formula & space group & system & theory & remark & result \\
\hline
rhombohedral Ca$_{3}$NiMnO$_{6}$ & R$\bar{3}$c, rhombohedral & - & PBEsol+DMFT & not the ground state & largest local d moment surviving at long times in the paramagnet 2.929 μ_B; highest instantaneous on-site magnetic moment of the d electrons 3.128 μ_B \\
rhombohedral Pb$_{2}$MnTe$_{4}$ & R$\bar{3}$m, rhombohedral & - & PBEsol+DMFT & - & largest local d moment surviving at long times in the paramagnet 3.841 μ_B; highest instantaneous on-site magnetic moment of the d electrons 3.957 μ_B \\
monoclinic VReSe$_{4}$ & Cm, monoclinic & at 4 gigapascals & PBEsol+DMFT & - & largest local d moment surviving at long times in the paramagnet 0.128 μ_B; highest instantaneous on-site magnetic moment of the d electrons 1.778 μ_B; m*/m$_{band}$ 1.085 \\
tetragonal FeCo$_{8}$ & I4/mmm, tetragonal & uniaxial [100] strain of -2% & PBEsol+DMFT & - & largest local d moment surviving at long times in the paramagnet 1.615 μ_B; highest instantaneous on-site magnetic moment of the d electrons 2.309 μ_B; m*/m$_{band}$ 2.239 \\
hexagonal MnCoGe & P6$_{3}$/mmc, hexagonal & uniaxial [11$\bar{2}$0] strain of -0.75% & PBEsol+DMFT & - & largest local d moment surviving at long times in the paramagnet 2.730 μ_B; highest instantaneous on-site magnetic moment of the d electrons 3.080 μ_B \\
rhombohedral Sc$_{2}$Mn$_{3}$Ga & R$\bar{3}$m, rhombohedral & at 5 gigapascals & PBEsol+DMFT & - & largest local d moment surviving at long times in the paramagnet 0.584 μ_B; highest instantaneous on-site magnetic moment of the d electrons 2.120 μ_B; m*/m$_{band}$ 1.456 \\
orthorhombic NiTe$_{2}$ & Cmcm, orthorhombic & - & PBEsol+DMFT & - & largest local d moment surviving at long times in the paramagnet 0.104 μ_B; highest instantaneous on-site magnetic moment of the d electrons 1.011 μ_B; m*/m$_{band}$ 1.195 \\
MnIrZn4 & C2/m & - & PBEsol+DMFT & - & largest local d moment surviving at long times in the paramagnet 3.256 μ_B; highest instantaneous on-site magnetic moment of the d electrons 3.420 μ_B \\
hexagonal MoAu$_{5}$ & P$\bar{6}$2m, hexagonal & - & PBEsol+DMFT & - & largest local d moment surviving at long times in the paramagnet 1.144 μ_B; highest instantaneous on-site magnetic moment of the d electrons 2.191 μ_B; m*/m$_{band}$ 1.992 \\
rhombohedral CrNbO$_{3}$ & R$\bar{3}$, rhombohedral & - & PBEsol+DMFT & - & largest local d moment surviving at long times in the paramagnet 2.656 μ_B; highest instantaneous on-site magnetic moment of the d electrons 2.877 μ_B \\
tetragonal VMnFeGa & P4$_{2}$22, tetragonal & - & PBEsol+DMFT & - & largest local d moment surviving at long times in the paramagnet 0.868 μ_B; highest instantaneous on-site magnetic moment of the d electrons 2.104 μ_B; m*/m$_{band}$ 1.720 \\
tetragonal TiCr$_{2}$Pd$_{9}$ & P4/mmm, tetragonal & - & PBEsol+DMFT & - & largest local d moment surviving at long times in the paramagnet 4.221 μ_B; highest instantaneous on-site magnetic moment of the d electrons 4.329 μ_B \\
orthorhombic TaTiCo$_{6}$ & Pmm2, orthorhombic & +1% equibiaxial strain in (001) & PBEsol+DMFT & - & largest local d moment surviving at long times in the paramagnet 0.336 μ_B; highest instantaneous on-site magnetic moment of the d electrons 1.616 μ_B; m*/m$_{band}$ 1.576 \\
orthorhombic V$_{4}$Nb$_{2}$MoWTe$_{16}$ & Amm2, orthorhombic & - & PBEsol+DMFT & - & largest local d moment surviving at long times in the paramagnet 0.955 μ_B; highest instantaneous on-site magnetic moment of the d electrons 2.101 μ_B; m*/m$_{band}$ 1.779 \\
cubic TiCrIrZn & F$\bar{4}$3m, cubic & uniaxial [001] strain of -1% & PBEsol+DMFT & - & largest local d moment surviving at long times in the paramagnet 3.086 μ_B; highest instantaneous on-site magnetic moment of the d electrons 3.391 μ_B \\
monoclinic TiSnPtTe$_{6}$ & Cm, monoclinic & -3.6% equibiaxial strain in (010) & PBEsol+DMFT & - & largest local d moment surviving at long times in the paramagnet 0.089 μ_B; highest instantaneous on-site magnetic moment of the d electrons 1.575 μ_B; m*/m$_{band}$ 1.044 \\
rhombohedral Hf$_{2}$Re$_{3}$Fe & R$\bar{3}$m, rhombohedral & - & PBEsol+DMFT & - & largest local d moment surviving at long times in the paramagnet 1.287 μ_B; highest instantaneous on-site magnetic moment of the d electrons 2.107 μ_B; m*/m$_{band}$ 1.831 \\
cubic NbCo$_{2}$Sb & Fm$\bar{3}$m, cubic & - & PBEsol+DMFT & - & largest local d moment surviving at long times in the paramagnet 0.414 μ_B; highest instantaneous on-site magnetic moment of the d electrons 1.697 μ_B; m*/m$_{band}$ 1.558 \\
Cr3IrN & Pm-3m & - & PBEsol+DMFT & - & largest local d moment surviving at long times in the paramagnet 0.534 μ_B; highest instantaneous on-site magnetic moment of the d electrons 2.076 μ_B; m*/m$_{band}$ 1.510 \\
ZrPdAuTl & F-43m & - & PBEsol+DMFT & - & largest local d moment surviving at long times in the paramagnet 0.011 μ_B; highest instantaneous on-site magnetic moment of the d electrons 0.712 μ_B; m*/m$_{band}$ 1.006 \\
orthorhombic FePd$_{3}$Ni$_{4}$ & Immm, orthorhombic & - & PBEsol+DMFT & - & largest local d moment surviving at long times in the paramagnet 2.883 μ_B; highest instantaneous on-site magnetic moment of the d electrons 3.006 μ_B \\
orthorhombic FeMn$_{2}$PtNi$_{4}$ & Pmmm, orthorhombic & - & PBEsol+DMFT & not the ground state & largest local d moment surviving at long times in the paramagnet 3.591 μ_B; highest instantaneous on-site magnetic moment of the d electrons 3.744 μ_B \\
trigonal Co$_{2}$Mg$_{3}$ & P$\bar{3}$m1, trigonal & - & PBEsol+DMFT & - & largest local d moment surviving at long times in the paramagnet 0.542 μ_B; highest instantaneous on-site magnetic moment of the d electrons 1.364 μ_B; m*/m$_{band}$ 2.001 \\
cubic CrRh & Pm$\bar{3}$m, cubic & - & PBEsol+DMFT & - & largest local d moment surviving at long times in the paramagnet 3.337 μ_B; highest instantaneous on-site magnetic moment of the d electrons 3.627 μ_B \\